Compound; Space group; System; Functional; Remark; Isotropic ²⁹Si hyperfine coupling a [MHz]; Axial ²⁹Si hyperfine coupling b (A∥ = a + 2b) [MHz]
Si; -; sulfur on a lattice site adjacent to the hydrogen interstitial (S_Si–H_i), charge 0, spin 1/2, about C3v symmetry, nucleus: Si with 1 S at 2.33 Å and 3 Si at 2.34 to 2.35 Å, with the most spin, mean of 3 alike; DD-PBE0 on HSE06 geometries; "the cell is far too small for this state; the isotropic part lacks core polarization"; -28.9; -7.70
4H-SiC; P63mc; Al on Si's site next to Be on Si's site, 4H polytype, charge 0, spin 1/2, on the hexagonal site of Si and the quasi-cubic site of Si, about Cs symmetry, nucleus: Si with 4 C at 1.87 to 1.91 Å, 1.87 Å from the atom with the most spin, mean of 2 alike; PBEsol on HSE06 geometries; "the ground state is unsure; a mean over unlike nuclei or directions; may be spin-contaminated; the isotropic part lacks core polarization"; 10.0; -0.30
zircon-type HfSiO4; -; lanthanum atom occupying a hafnium lattice site adjacent to a silicon-on-hafnium antisite (LaHf–SiHf), charge -2, spin 1/2, about C1 symmetry, nucleus: Si with 3 O at 1.71 to 1.77 Å, part of the defect and with the most spin; DD-PBE0 on HSE06 geometries; the isotropic part lacks core polarization; -2490; -52.0
zinc-blende SiGe; -; vanadium atom occupying a silicon lattice site, an ordered alloy, charge -1, spin 1, about Td symmetry, nucleus: Si with 4 Ge at 2.39 to 2.41 Å, 3.94 Å from the atom with the most spin, mean of 12 alike; HSE06 hybrid DFT; the isotropic part lacks core polarization; -7.52; -0.32
beta-Si3N4; P63/m; Mg on Si's site next to P on Si's site, charge +1, spin 1, about C1 symmetry, nucleus: Si with 4 N at 1.71 to 1.74 Å, 4.57 Å from the atom with the most spin; DD-PBE0 on HSE06 geometries; the isotropic part lacks core polarization; 12.3; 0.23
monoclinic HfO2; P21/c; Si on Hf's site next to Sn on Hf's site, charge +1, spin 1/2, about C1 symmetry, nucleus: Si with 4 O at 1.64 to 1.67 Å, part of the defect, 2.84 Å from the atom with the most spin; PBEsol on HSE06 geometries; the isotropic part lacks core polarization; 15.1; -0.55
GaP; -; nitrogen atom occupying a phosphorus lattice site adjacent to a silicon atom occupying a gallium lattice site (NP–SiGa), charge 0, spin 1/2, about Cs symmetry, nucleus: Si with 1 N at 1.83 Å and 3 P at 2.32 to 2.33 Å, part of the defect and with the most spin; DD-PBE0 on HSE06 geometries; "probably depends on the cell's size; the isotropic part lacks core polarization"; -258; -2.91
sinoite (Si2N2O); -; fluorine atom occupying an oxygen lattice site adjacent to a nitrogen-on-oxygen antisite (FO–NO), charge +1, spin 1/2, about Cs symmetry, nucleus: Si with 1 O at 1.62 Å and 3 N at 1.71 to 1.74 Å, 4.18 Å from the atom with the most spin, mean of 2 alike; DD-PBE0 on HSE06 geometries; the isotropic part lacks core polarization; -3.27; -0.52
alpha-quartz GeO2; P3121; aluminum atom occupying a germanium lattice site adjacent to a silicon atom occupying a germanium lattice site (AlGe–SiGe), charge 0, spin 1/2, about C1 symmetry, nucleus: Si with 4 O at 1.60 to 1.63 Å, part of the defect, 3.48 Å from the atom with the most spin; r2SCAN on HSE06 geometries; "HSE06, which gave the structure, may spread the hole too far; the isotropic part lacks core polarization"; 3.15; -0.33
h-BN; P63/mmc; Si on B's site next to interstitial H, at the measured lattice, charge +1, spin 1/2, about Cs symmetry, nucleus: Si with 3 N at 1.69 to 1.80 Å, part of the defect and with the most spin; HSE06 hybrid DFT; "this charge is never the stable one; the isotropic part lacks core polarization"; -991; -63.3
alpha-quartz SiO2; P3221; Zr on Si's site next to interstitial F, charge 0, spin 1/2, about C1 symmetry, nucleus: Si with 4 O at 1.60 to 1.67 Å, 1.67 Å from the atom with the most spin; PBEsol on HSE06 geometries; the isotropic part lacks core polarization; 19.0; -0.86